crystal & symmetry & functional & result \\
\hline
Sr$_3$ZnSn$_3$ & #12 & DFT (r2SCAN) & zinc 3d occupation number per atom 10; E$_F$-referenced center of mass of the occupied Zn 3d partial DOS -7.77 eV; tin 5s occupation number per atom 1.6; E$_F$-referenced center of mass of the occupied Sn 5s partial DOS -7.56 eV; tin 5p occupation number per atom 3.7; E$_F$-referenced center of mass of the occupied Sn 5p partial DOS -2.26 eV \\
CsIrWO$_6$ & #74 & DFT (r2SCAN) & oxygen 2p occupation number per atom 4.9; E$_F$-referenced center of mass of the occupied O 2p partial DOS -4.09 eV \\
CaMg$_2$Cu$_3$ & #194 & DFT (r2SCAN) & copper 3d occupation number per atom 9.9; E$_F$-referenced center of mass of the occupied Cu 3d partial DOS -2.99 eV \\
La$_2$SnO$_2$Se$_3$ & #62 & DFT (r2SCAN) & tin 5p occupation number per atom 1.6; centroid of the occupied Sn 5p PDOS (E$_{VBM}$ = 0) -3.27 eV; oxygen 2p occupation number per atom 4.7; centroid of the occupied O 2p PDOS (E$_{VBM}$ = 0) -2.32 eV; selenium 4p occupation number per atom 4.5; centroid of the occupied Se 4p PDOS (E$_{VBM}$ = 0) -1.81 eV \\
LaIr$_5$Si$_2$ & #71 & DFT (r2SCAN) & silicon 3p occupation number per atom 2.7; E$_F$-referenced center of mass of the occupied Si 3p partial DOS -4.81 eV \\
Ca2La2Zn3 & R-3m & DFT (r2SCAN) & lanthanum 5d occupation number per atom 2.9; E$_F$-referenced center of mass of the occupied La 5d partial DOS -1.45 eV; lanthanum 4f occupation number per atom 0.2; E$_F$-referenced center of mass of the occupied La 4f partial DOS -0.86 eV; zinc 3d occupation number per atom 10; E$_F$-referenced center of mass of the occupied Zn 3d partial DOS -7.20 eV \\
(NH$_4$)$_2$SnP$_4$O$_{13}$ & #2 & r2SCAN+rVV10 & nitrogen 2p occupation number per atom 4.2; centroid of the occupied N 2p PDOS (E$_{VBM}$ = 0) -6.07 eV; hydrogen 1s occupation number per atom 0.5; centroid of the occupied H 1s PDOS (E$_{VBM}$ = 0) -6.19 eV; tin 5s occupation number per atom 0.6; centroid of the occupied Sn 5s PDOS (E$_{VBM}$ = 0) -8.14 eV \\
RhIr$_3$Ge$_4$ & #6 & DFT (r2SCAN) & germanium 4p occupation number per atom 2.6; E$_F$-referenced center of mass of the occupied Ge 4p partial DOS -4.11 eV \\
ScZr2Co9 & R-3m & DFT (r2SCAN) & scandium 3d occupation number per atom 1.9; E$_F$-referenced center of mass of the occupied Sc 3d partial DOS -2.38 eV; zirconium 4d occupation number per atom 3.2; E$_F$-referenced center of mass of the occupied Zr 4d partial DOS -2.69 eV; cobalt 3d occupation number per atom 7.8; E$_F$-referenced center of mass of the occupied Co 3d partial DOS -2.66 eV \\
Ag$_2$CuGeSe$_4$ & #82 & DFT (r2SCAN) & silver 4d occupation number per atom 9.8; E$_F$-referenced center of mass of the occupied Ag 4d partial DOS -3.56 eV; copper 3d occupation number per atom 9.6; E$_F$-referenced center of mass of the occupied Cu 3d partial DOS -2.11 eV; germanium 4s occupation number per atom 1.3; E$_F$-referenced center of mass of the occupied Ge 4s partial DOS -9.69 eV \\
ZnSnF$_4$ & #1 & DFT (r2SCAN) & fluorine 2p occupation number per atom 5.7; centroid of the occupied F 2p PDOS (E$_{VBM}$ = 0) -4.05 eV \\
Sb$_2$O$_3$(TeO$_3$)$_2$ & #14 & DFT (r2SCAN) & antimony 5s occupation number per atom 0.6; centroid of the occupied Sb 5s PDOS (E$_{VBM}$ = 0) -8.40 eV; antimony 5p occupation number per atom 1.1; centroid of the occupied Sb 5p PDOS (E$_{VBM}$ = 0) -4.96 eV; tellurium 5s occupation number per atom 1.4; centroid of the occupied Te 5s PDOS (E$_{VBM}$ = 0) -7.86 eV \\